{"compound": "Mo1 Si8 W3", "space_group": "Cmmm, No. 65", "system": "(010) facet, film 7.9 angstroms in thickness", "method": "DFT-PBE", "surface energy γ [J m⁻²]": 2.38}
{"compound": "m-ZrO2", "system": "(001) facet, film 5.3 angstroms in thickness", "method": "HSEsol", "remark": "doubtful: the cells may differ in a second way, such as a distortion that only some of them made, so their differences needn't come from the stated change", "VBM depth below vacuum [eV]": 8.15}
{"compound": "L12-ordered Fe3Pt", "system": "(111) facet, film 4.3 angstroms in thickness", "method": "DFT-r2SCAN", "magnetic moment per atom [μB/atom]": 2.46}
{"compound": "Ga1 In3 S1 Se3", "space_group": "Pm, No. 6", "system": "two-dimensional (2D) nanosheet, 1-layer-thick film", "method": "PBEsol+D3(BJ)", "remark": "doubtful: it includes the strain energy of another functional's geometry", "ΔEf [eV per atom]": -0.38}
{"compound": "Ga4SbAs2P", "space_group": "P-42m", "method": "DFT-PBEsol", "ΔEf [eV per atom]": -0.25}
{"compound": "InGaAlP3", "space_group": "P3m1", "method": "WC", "hole effective mass (harmonic mean over directions) [m0]": 0.236}
{"compound": "Bi2 S3", "space_group": "R-3m, No. 166", "system": "two-dimensional (2D) nanosheet, N = 2 layers", "method": "r2SCAN+D4", "VBM depth below vacuum [eV]": 6.25}
{"compound": "Li1 Sb1 Te2", "space_group": "R-3m, No. 166", "system": "neutral antisite Sb on the Te sublattice (SbTe), biaxial ε∥ = -1%, (0001) plane in the ordered lattice's basis, cell size 28 atoms, μi at pure-element values", "method": "PBE+D3(BJ)", "energy of formation [eV]": 0.93}